Simulation summary

TiNbMoPt intermetallic (space group No. 216), lattice fixed to that of TiNbMoCo | BEEF-vdW | DOS near EF (about ±0.2 eV): 0.924 states/eV per atom | mean magnitude of the group velocity on the Fermi surface: 3.466 10⁵ m/s
Mo2Al (space group Fmmm) | EAM (force field) (remark: doubtful: it relaxed to a cell whose proportions differ from the given one's by over 8%) | compression modulus: 124 GPa
Sr2ZnO2Br2 (space group No. 12), (100) in-plane biaxial strain of +0.5% | LDA | mean atomic volume: 20.5 Å³/atom
Ti2Au3 (space group C2/m) | HSE06 (remark: doubtful) | lowest optical phonon frequency at Γ (imaginary shown as negative): 82.12 1/cm
La3YBi4 intermetallic (space group No. 65), sheared by +4.5% between the [100] and [001] axes | r2SCAN (remark: without LO-TO splitting) | highest optical phonon frequency at Γ: 152 1/cm
Rb3Na2I5 (rubidium sodium iodide) (space group No. 71) | PBEsol | ΔEf: -1.53 eV/atom
CuCd2GaTe4 (space group I-4) | LDA | average electron effective mass: 0.04 m_0
Cs2NaInBr4 (cesium sodium indium bromide) (space group No. 10) | AM05 | average electron effective mass: 0.61 m_0
Ta2W4Mo intermetallic (space group No. 166) | r2SCAN | DOS near EF (about ±0.2 eV): 0.369 states/eV per atom
Ag3PdAl3 (space group I4mm) | PBEsol | computed band gap Eg: 0.00 eV
Ba2ZrPbO6 (barium zirconium lead oxide) (space group No. 225) | LDA | Debye temperature derived from elastic moduli: 450.2 K
Ga3AlPBi3 (space group No. 25) | BEEF-vdW | computed band gap Eg: 0.00 eV